Computed values

BEEF-vdW run on Pb6S2TeSe3 [C2, no. 5] (remark: doubtful: it includes the strain energy of another functional's geometry) finished: energy of mixing from Pb3SSe2 and Pb3STe2 in the C2/m structure = 5.891 meV/atom
BEEF-vdW run on Pb3STeSe [C2] (remark: doubtful: it includes the strain energy of another functional's geometry) finished: energy of mixing from Pb3SSe2 and Pb3STe2 in the C2/m structure = 9.824 meV/atom